Relaxed structures from a DFT study of interstitial O at the threading edge (a-type) dislocation in GaN (P63mc)

They can include metastable forms and reference structures, such as a clean host or a free molecule. Learned potentials proposed many of the starting structures, and made any amorphous part.

The defect in the dipole's cell (Ga340N340O), relaxed in r2SCAN:
681
Lattice="27.1075 0 -0.0001 1.6682 27.6389 -0.0003 0 0 10.3674" pbc="T T T"
Ga 26.225 0.37 0.004
Ga 2.528 0.55 0.003
Ga 5.928 0.697 0
Ga 0.736 3.106 -0.001
Ga 27.401 8.544 0
Ga 22.702 11.157 -0.001
Ga 25.757 11.27 0.002
Ga 24.206 13.981 0.003
Ga 27.183 14.232 0.002
Ga 3.052 14.484 0.002
Ga 22.679 16.64 0.007
Ga 25.603 16.967 0.008
Ga 1.486 17.205 0.01
Ga 4.535 17.363 0.005
Ga 7.624 17.422 0
Ga 23.892 19.701 0.005
Ga 26.906 19.917 0.026
Ga 2.897 20.074 0.01
Ga 6.042 20.164 0.003
Ga 24.74 22.508 0.004
Ga 28.135 22.712 0.008
Ga 4.337 22.849 0.004
Ga 7.613 22.91 -0.001
Ga 26.272 25.27 0.014
Ga 2.572 25.453 0.007
Ga 5.938 25.59 0.002
Ga 21.191 19.175 0.099
N 18.028 8.435 1.944
N 21.158 8.382 1.945
N 24.295 8.422 1.947
N 14.934 8.575 1.942
N 27.404 8.556 1.947
N 3.324 8.778 1.938
N 11.918 8.792 1.934
N 6.143 9.181 1.889
N 9.102 9.186 1.887
N 19.633 11.184 1.936
N 22.698 11.171 1.939
N 16.595 11.32 1.936
N 25.747 11.287 1.942
N 1.637 11.51 1.941
N 13.606 11.54 1.934
N 4.57 11.813 1.925
N 10.675 11.826 1.921
N 7.623 11.939 1.918
N 21.169 13.929 1.926
N 24.192 14.005 1.935
N 18.156 14.051 1.926
N 27.17 14.247 1.942
N 15.185 14.297 1.932
N 3.035 14.504 1.939
N 12.21 14.529 1.931
N 6.081 14.651 1.934
N 9.166 14.658 1.931
N 19.686 16.747 1.913
N 22.669 16.695 1.923
N 16.754 17.047 1.925
N 25.608 16.969 1.943
N 1.482 17.22 1.95
N 13.763 17.26 1.933
N 4.531 17.374 1.945
N 7.624 17.43 1.941
N 10.715 17.392 1.937
N 21.195 19.472 1.875
N 23.987 19.678 1.93
N 18.392 19.783 1.907
N 15.404 19.985 1.929
N 12.325 20.114 1.939
N 6.047 20.164 1.949
N 9.195 20.177 1.945
N 17.417 22.594 1.931
N 14.13 22.772 1.944
N 19.342 25.185 1.945
N 19.461 0.168 1.964
N 22.817 0.184 1.966
N 16.079 0.297 1.957
N 26.223 0.336 1.967
N 2.527 0.517 1.967
N 12.689 0.48 1.96
N 5.928 0.676 1.97
N 9.294 0.663 1.968
N 17.828 2.924 1.958
N 21.142 2.884 1.959
N 24.468 2.935 1.962
N 0.736 3.075 1.964
N 14.475 3.058 1.958
N 4.155 3.267 1.968
N 11.075 3.256 1.965
N 7.618 3.454 1.98
N 19.522 5.627 1.954
N 22.779 5.626 1.955
N 16.258 5.707 1.955
N 26.057 5.704 1.958
N 2.276 5.864 1.963
N 12.95 5.867 1.959
N 5.694 6.137 1.973
N 9.545 6.14 1.972
N 26.943 19.926 1.962
N 2.913 20.079 1.953
N 20.68 22.449 1.972
N 24.848 22.495 1.968
N 28.174 22.7 1.963
N 4.349 22.835 1.96
N 7.613 22.898 1.956
N 10.868 22.877 1.951
N 22.801 25.044 1.973
N 26.274 25.238 1.977
N 2.575 25.426 1.967
N 15.956 25.356 1.954
N 12.593 25.532 1.957
N 5.938 25.568 1.964
N 9.266 25.609 1.961
Ga 19.478 2.022 2.588
Ga 22.811 2.037 2.591
Ga 16.122 2.139 2.587
Ga 26.185 2.173 2.594
Ga 12.737 2.323 2.59
Ga 2.482 2.354 2.596
Ga 5.913 2.534 2.598
Ga 9.317 2.523 2.595
Ga 21.149 4.728 2.589
Ga 17.872 4.768 2.587
Ga 24.434 4.777 2.591
Ga 0.65 4.909 2.592
Ga 14.565 4.896 2.587
Ga 4.043 5.103 2.597
Ga 11.188 5.095 2.593
Ga 7.618 5.319 2.633
Ga 16.432 7.546 2.589
Ga 19.576 7.468 2.59
Ga 22.739 7.466 2.591
Ga 25.895 7.541 2.593
Ga 1.902 7.686 2.595
Ga 13.334 7.691 2.59
Ga 4.919 7.898 2.594
Ga 10.326 7.902 2.591
Ga 21.162 10.215 2.59
Ga 18.075 10.27 2.588
Ga 24.256 10.256 2.593
Ga 15.03 10.417 2.587
Ga 27.316 10.394 2.594
Ga 3.208 10.618 2.59
Ga 12.04 10.634 2.585
Ga 6.125 10.972 2.588
Ga 9.124 10.976 2.586
Ga 19.631 13.008 2.585
Ga 22.7 12.993 2.589
Ga 25.747 13.116 2.594
Ga 16.602 13.155 2.583
Ga 1.627 13.351 2.592
Ga 13.625 13.385 2.582
Ga 4.595 13.624 2.592
Ga 10.656 13.637 2.587
Ga 7.626 13.737 2.589
Ga 21.164 15.738 2.578
Ga 24.21 15.82 2.593
Ga 18.141 15.874 2.576
Ga 15.193 16.14 2.579
Ga 27.173 16.083 2.597
Ga 3.048 16.33 2.597
Ga 12.204 16.356 2.585
Ga 6.091 16.469 2.593
Ga 9.161 16.476 2.589
Ga 22.626 18.508 2.569
Ga 19.729 18.574 2.555
Ga 25.539 18.794 2.605
Ga 16.835 18.889 2.573
Ga 1.421 19.053 2.605
Ga 13.827 19.096 2.581
Ga 4.502 19.202 2.596
Ga 10.745 19.221 2.587
Ga 7.624 19.257 2.591
Ga 18.952 21.541 2.557
Ga 26.6 21.734 2.603
Ga 15.714 21.801 2.567
Ga 2.748 21.902 2.595
Ga 12.468 21.942 2.58
Ga 5.997 21.994 2.591
Ga 9.234 22.008 2.587
Ga 21.017 24.311 2.581
Ga 24.605 24.309 2.61
Ga 17.6 24.421 2.573
Ga 28.031 24.521 2.6
Ga 14.231 24.604 2.58
Ga 4.289 24.667 2.594
Ga 7.61 24.734 2.591
Ga 10.911 24.713 2.586
Ga 22.81 26.927 2.588
Ga 19.402 27.026 2.581
Ga 26.223 27.076 2.596
Ga 16.013 27.195 2.584
Ga 2.528 27.258 2.596
Ga 5.923 27.41 2.594
Ga 12.625 27.377 2.587
Ga 9.276 27.456 2.591
Ga 7.624 8.455 2.717
Ga 23.49 21.347 2.776
O 21.664 21.971 2.97
N 21.15 4.743 4.547
N 17.875 4.782 4.546
N 24.433 4.796 4.548
N 14.572 4.913 4.547
N 16.44 7.541 4.534
N 19.579 7.468 4.537
N 22.738 7.467 4.538
N 25.888 7.54 4.538
N 1.884 7.676 4.533
N 13.354 7.678 4.53
N 4.886 7.872 4.523
N 10.363 7.874 4.52
N 7.626 8.159 4.509
N 21.162 10.206 4.532
N 24.261 10.245 4.534
N 18.07 10.258 4.53
N 15.024 10.397 4.528
N 27.324 10.375 4.534
N 3.219 10.597 4.53
N 12.032 10.613 4.525
N 6.141 10.928 4.505
N 9.11 10.933 4.503
N 19.624 12.99 4.522
N 22.707 12.976 4.526
N 16.588 13.134 4.522
N 25.766 13.093 4.531
N 1.648 13.326 4.534
N 13.61 13.362 4.526
N 4.613 13.6 4.525
N 10.642 13.613 4.52
N 7.627 13.716 4.518
N 21.167 15.708 4.507
N 24.237 15.788 4.523
N 18.128 15.85 4.509
N 15.187 16.12 4.523
N 27.194 16.055 4.538
N 3.064 16.31 4.537
N 12.196 16.337 4.526
N 6.098 16.454 4.532
N 9.159 16.462 4.528
N 22.692 18.438 4.485
N 19.723 18.521 4.477
N 25.56 18.76 4.542
N 16.862 18.875 4.515
N 1.427 19.037 4.549
N 13.838 19.082 4.529
N 4.506 19.194 4.543
N 10.749 19.213 4.534
N 7.627 19.252 4.539
N 19.062 21.563 4.525
N 15.748 21.805 4.539
N 12.48 21.948 4.542
N 9.239 22.015 4.545
N 21.05 24.28 4.547
N 17.617 24.44 4.544
N 14.237 24.623 4.546
N 10.913 24.73 4.549
N 19.478 2.043 4.552
N 22.815 2.063 4.554
N 16.124 2.159 4.551
N 26.187 2.206 4.555
N 2.484 2.389 4.559
N 12.737 2.35 4.555
N 9.315 2.544 4.566
N 5.915 2.558 4.568
N 0.645 4.933 4.551
N 4.039 5.13 4.56
N 11.193 5.119 4.557
N 7.62 5.329 4.592
N 26.605 21.742 4.572
N 2.751 21.911 4.558
N 6 22.003 4.55
N 24.611 24.344 4.576
N 28.032 24.55 4.565
N 4.291 24.691 4.558
N 7.612 24.753 4.553
N 19.413 27.038 4.552
N 22.815 26.951 4.559
N 26.227 27.113 4.56
N 16.015 27.221 4.55
N 2.531 27.294 4.559
N 5.927 27.438 4.56
N 12.624 27.401 4.554
N 9.276 27.478 4.558
N 23.461 21.357 4.671
Ga 20.901 22.391 5.06
Ga 19.463 0.193 5.176
Ga 22.824 0.217 5.184
Ga 16.084 0.318 5.179
Ga 26.227 0.373 5.188
Ga 12.689 0.508 5.179
Ga 2.53 0.552 5.187
Ga 5.929 0.698 5.184
Ga 9.295 0.683 5.181
Ga 17.828 2.945 5.177
Ga 21.144 2.905 5.18
Ga 24.471 2.962 5.181
Ga 0.737 3.107 5.183
Ga 14.477 3.082 5.178
Ga 4.155 3.302 5.183
Ga 11.075 3.287 5.178
Ga 7.618 3.464 5.183
Ga 19.524 5.637 5.177
Ga 22.778 5.637 5.179
Ga 16.263 5.716 5.174
Ga 26.053 5.717 5.178
Ga 2.27 5.877 5.175
Ga 12.957 5.876 5.17
Ga 5.696 6.164 5.171
Ga 9.541 6.166 5.168
Ga 18.029 8.427 5.179
Ga 21.158 8.378 5.18
Ga 24.295 8.416 5.182
Ga 27.401 8.543 5.183
Ga 14.938 8.56 5.178
Ga 3.317 8.758 5.182
Ga 11.927 8.769 5.178
Ga 6.176 9.125 5.16
Ga 9.073 9.129 5.158
Ga 19.628 11.17 5.179
Ga 22.702 11.157 5.183
Ga 16.586 11.302 5.177
Ga 25.758 11.268 5.185
Ga 1.649 11.487 5.183
Ga 13.597 11.518 5.175
Ga 4.592 11.784 5.177
Ga 10.656 11.797 5.173
Ga 7.625 11.914 5.173
Ga 21.168 13.907 5.179
Ga 18.144 14.031 5.175
Ga 24.208 13.98 5.186
Ga 27.19 14.221 5.187
Ga 15.171 14.275 5.173
Ga 3.055 14.481 5.185
Ga 12.195 14.506 5.177
Ga 6.091 14.635 5.182
Ga 9.16 14.642 5.179
Ga 22.684 16.647 5.175
Ga 19.683 16.709 5.166
Ga 25.628 16.943 5.196
Ga 16.752 17.031 5.17
Ga 1.495 17.2 5.192
Ga 13.759 17.242 5.176
Ga 4.54 17.362 5.189
Ga 7.626 17.421 5.184
Ga 10.713 17.379 5.181
Ga 23.997 19.632 5.241
Ga 18.454 19.768 5.169
Ga 26.937 19.912 5.199
Ga 15.433 19.971 5.171
Ga 2.913 20.075 5.195
Ga 12.338 20.108 5.178
Ga 6.049 20.164 5.188
Ga 9.2 20.176 5.183
Ga 24.856 22.505 5.247
Ga 17.473 22.6 5.177
Ga 28.174 22.715 5.2
Ga 14.151 22.781 5.175
Ga 4.351 22.851 5.19
Ga 7.617 22.911 5.184
Ga 10.876 22.888 5.179
Ga 22.831 25.083 5.187
Ga 19.369 25.188 5.186
Ga 26.279 25.275 5.193
Ga 15.964 25.377 5.175
Ga 2.577 25.458 5.191
Ga 5.941 25.592 5.186
Ga 9.268 25.628 5.182
Ga 12.596 25.551 5.178
Ga 21.234 19.213 5.31
N 19.465 0.166 7.144
N 16.094 0.279 7.145
N 12.695 0.474 7.145
N 17.829 2.922 7.141
N 21.142 2.884 7.143
N 24.469 2.936 7.145
N 0.737 3.075 7.147
N 14.48 3.052 7.143
N 11.077 3.253 7.149
N 19.522 5.627 7.137
N 22.779 5.626 7.139
N 16.258 5.706 7.138
N 26.057 5.704 7.142
N 2.277 5.864 7.147
N 12.952 5.865 7.143
N 18.027 8.434 7.128
N 21.158 8.381 7.129
N 24.296 8.421 7.131
N 14.934 8.575 7.126
N 27.404 8.556 7.131
N 3.324 8.779 7.122
N 11.918 8.792 7.118
N 6.143 9.182 7.072
N 9.103 9.186 7.071
N 19.632 11.182 7.119
N 22.699 11.169 7.122
N 16.595 11.32 7.119
N 25.748 11.286 7.126
N 1.636 11.512 7.125
N 13.606 11.541 7.118
N 4.57 11.814 7.108
N 10.675 11.826 7.104
N 7.623 11.939 7.101
N 21.169 13.923 7.109
N 24.194 14.001 7.118
N 18.157 14.051 7.11
N 15.187 14.3 7.116
N 27.168 14.251 7.129
N 3.035 14.505 7.123
N 12.211 14.53 7.115
N 6.081 14.652 7.118
N 9.166 14.659 7.115
N 19.695 16.739 7.088
N 22.669 16.675 7.094
N 25.601 16.981 7.135
N 16.763 17.054 7.111
N 1.479 17.223 7.133
N 13.768 17.262 7.117
N 4.53 17.374 7.129
N 7.624 17.431 7.125
N 10.717 17.392 7.121
N 21.222 19.486 7.109
N 18.43 19.794 7.096
N 26.93 19.927 7.14
N 15.42 19.984 7.111
N 2.908 20.079 7.138
N 12.333 20.114 7.123
N 6.045 20.164 7.134
N 9.198 20.176 7.129
N 21.025 22.327 7.06
N 17.504 22.566 7.136
N 4.343 22.833 7.146
N 14.155 22.764 7.133
N 7.614 22.897 7.141
N 10.876 22.875 7.136
N 15.973 25.342 7.139
N 12.599 25.527 7.142
N 5.938 25.566 7.148
N 9.268 25.607 7.146
N 22.819 0.186 7.151
N 26.223 0.336 7.151
N 2.526 0.516 7.151
N 5.928 0.675 7.154
N 9.297 0.66 7.152
N 4.155 3.267 7.152
N 7.618 3.453 7.164
N 5.694 6.137 7.157
N 9.546 6.139 7.155
N 23.96 19.688 7.164
N 24.782 22.49 7.206
N 28.148 22.691 7.159
N 19.39 25.136 7.151
N 22.826 25.056 7.158
N 26.275 25.237 7.158
N 2.573 25.422 7.152
Ga 19.737 18.555 7.733
Ga 23.131 21.406 7.733
Ga 19.171 21.535 7.711
Ga 15.762 21.795 7.749
Ga 21.092 24.166 7.73
Ga 19.478 2.019 7.77
Ga 22.812 2.037 7.774
Ga 16.129 2.127 7.77
Ga 26.185 2.173 7.778
Ga 12.74 2.318 7.774
Ga 2.482 2.353 7.78
Ga 5.913 2.533 7.782
Ga 9.318 2.521 7.779
Ga 21.149 4.727 7.773
Ga 17.872 4.766 7.771
Ga 24.434 4.777 7.774
Ga 0.65 4.909 7.776
Ga 14.567 4.892 7.771
Ga 4.043 5.102 7.781
Ga 11.189 5.093 7.777
Ga 7.619 5.318 7.817
Ga 16.432 7.545 7.773
Ga 19.576 7.467 7.773
Ga 22.739 7.465 7.775
Ga 25.895 7.541 7.777
Ga 1.902 7.686 7.779
Ga 13.334 7.69 7.774
Ga 4.919 7.898 7.778
Ga 10.326 7.902 7.775
Ga 21.162 10.214 7.774
Ga 18.074 10.269 7.772
Ga 24.256 10.255 7.777
Ga 15.03 10.417 7.771
Ga 27.316 10.393 7.778
Ga 3.208 10.619 7.774
Ga 12.04 10.634 7.768
Ga 6.125 10.972 7.771
Ga 9.124 10.976 7.769
Ga 19.631 13.004 7.768
Ga 22.701 12.99 7.773
Ga 25.748 13.114 7.778
Ga 16.603 13.155 7.766
Ga 1.626 13.354 7.776
Ga 13.626 13.386 7.766
Ga 4.595 13.625 7.776
Ga 10.657 13.638 7.771
Ga 7.626 13.738 7.773
Ga 21.165 15.727 7.762
Ga 24.212 15.815 7.775
Ga 18.146 15.874 7.757
Ga 15.199 16.145 7.763
Ga 27.168 16.091 7.782
Ga 3.045 16.332 7.78
Ga 12.207 16.358 7.769
Ga 6.09 16.47 7.777
Ga 9.162 16.477 7.773
Ga 22.641 18.467 7.761
Ga 25.523 18.817 7.806
Ga 16.86 18.902 7.756
Ga 1.409 19.057 7.786
Ga 13.839 19.098 7.764
Ga 4.498 19.203 7.78
Ga 10.749 19.222 7.77
Ga 7.624 19.258 7.775
Ga 26.541 21.725 7.793
Ga 2.733 21.901 7.781
Ga 12.482 21.941 7.763
Ga 5.994 21.994 7.776
Ga 9.237 22.007 7.771
Ga 24.603 24.317 7.79
Ga 17.629 24.4 7.755
Ga 28.025 24.517 7.783
Ga 14.242 24.599 7.763
Ga 4.287 24.665 7.778
Ga 7.61 24.733 7.774
Ga 10.915 24.712 7.77
Ga 22.81 26.925 7.77
Ga 19.427 26.992 7.766
Ga 26.223 27.075 7.779
Ga 16.022 27.184 7.767
Ga 2.527 27.256 7.78
Ga 5.923 27.409 7.778
Ga 12.629 27.373 7.771
Ga 9.277 27.454 7.775
Ga 7.624 8.456 7.901
N 19.686 18.488 9.646
N 19.477 2.04 9.736
N 22.813 2.06 9.738
N 16.128 2.151 9.734
N 26.185 2.204 9.739
N 12.738 2.348 9.738
N 2.483 2.387 9.743
N 9.315 2.543 9.749
N 21.15 4.741 9.73
N 17.874 4.78 9.729
N 24.432 4.795 9.732
N 0.644 4.932 9.735
N 14.573 4.91 9.731
N 4.038 5.129 9.744
N 11.194 5.117 9.741
N 16.44 7.54 9.718
N 19.578 7.467 9.721
N 22.738 7.467 9.722
N 25.888 7.54 9.722
N 1.884 7.677 9.717
N 13.354 7.677 9.713
N 4.885 7.873 9.707
N 10.362 7.874 9.704
N 7.625 8.159 9.693
N 21.162 10.205 9.715
N 24.261 10.245 9.718
N 18.069 10.256 9.713
N 15.023 10.396 9.712
N 27.324 10.377 9.718
N 3.217 10.6 9.714
N 12.031 10.612 9.709
N 6.14 10.929 9.689
N 9.11 10.933 9.687
N 19.622 12.988 9.705
N 22.707 12.976 9.71
N 16.584 13.13 9.706
N 25.764 13.095 9.715
N 1.642 13.333 9.718
N 13.609 13.362 9.709
N 4.61 13.602 9.708
N 10.641 13.613 9.703
N 7.626 13.716 9.702
N 21.163 15.705 9.694
N 18.121 15.841 9.691
N 24.229 15.79 9.706
N 15.185 16.12 9.706
N 27.175 16.074 9.723
N 3.055 16.315 9.721
N 12.195 16.338 9.71
N 6.094 16.456 9.715
N 9.157 16.463 9.712
N 22.67 18.419 9.668
N 25.496 18.81 9.739
N 16.858 18.877 9.698
N 1.4 19.044 9.733
N 13.837 19.082 9.712
N 4.495 19.196 9.727
N 10.747 19.213 9.718
N 7.622 19.253 9.722
N 19.154 21.549 9.713
N 15.764 21.801 9.718
N 2.724 21.911 9.742
N 12.484 21.947 9.725
N 5.991 22.002 9.734
N 9.237 22.015 9.729
N 21.091 24.175 9.735
N 17.625 24.43 9.724
N 28.02 24.547 9.748
N 14.241 24.622 9.729
N 4.286 24.689 9.742
N 10.914 24.73 9.733
N 7.61 24.752 9.737
N 22.808 26.946 9.744
N 19.427 27.015 9.733
N 26.223 27.108 9.745
N 16.019 27.215 9.733
N 2.528 27.29 9.743
N 5.925 27.437 9.743
N 12.625 27.399 9.738
N 9.276 27.477 9.741
N 5.915 2.557 9.751
N 7.62 5.329 9.776
N 23.069 21.471 9.753
N 26.518 21.738 9.759
N 24.594 24.352 9.762
Ga 6.175 9.126 10.344
Ga 9.073 9.129 10.342
Ga 18.454 19.766 10.341
Ga 17.497 22.59 10.335
Ga 19.384 25.155 10.344
Ga 19.462 0.191 10.362
Ga 22.821 0.214 10.366
Ga 16.089 0.307 10.358
Ga 12.691 0.505 10.362
Ga 9.295 0.682 10.365
Ga 17.828 2.943 10.361
Ga 21.143 2.904 10.363
Ga 24.47 2.961 10.365
Ga 14.479 3.078 10.36
Ga 4.155 3.301 10.366
Ga 11.076 3.285 10.362
Ga 7.618 3.463 10.366
Ga 19.524 5.636 10.361
Ga 22.778 5.636 10.362
Ga 16.263 5.715 10.358
Ga 26.053 5.717 10.362
Ga 2.27 5.877 10.358
Ga 12.958 5.874 10.353
Ga 5.695 6.165 10.354
Ga 9.542 6.165 10.351
Ga 18.028 8.426 10.362
Ga 21.158 8.377 10.364
Ga 24.295 8.416 10.366
Ga 14.938 8.559 10.362
Ga 3.316 8.759 10.366
Ga 11.927 8.769 10.361
Ga 19.627 11.168 10.363
Ga 16.585 11.3 10.361
Ga 1.647 11.492 10.366
Ga 13.596 11.517 10.359
Ga 4.591 11.786 10.361
Ga 10.656 11.797 10.357
Ga 7.624 11.915 10.357
Ga 21.167 13.903 10.363
Ga 18.14 14.025 10.359
Ga 15.17 14.275 10.356
Ga 12.194 14.506 10.36
Ga 6.089 14.636 10.365
Ga 9.159 14.643 10.362
Ga 19.672 16.693 10.359
Ga 16.751 17.031 10.35
Ga 13.758 17.242 10.359
Ga 10.711 17.38 10.364
Ga 15.432 19.971 10.356
Ga 12.337 20.108 10.361
Ga 9.198 20.175 10.366
Ga 21.028 22.301 10.359
Ga 14.157 22.78 10.353
Ga 10.877 22.887 10.361
Ga 22.819 25.079 10.365
Ga 15.968 25.372 10.357
Ga 12.597 25.55 10.361
Ga 9.267 25.627 10.366
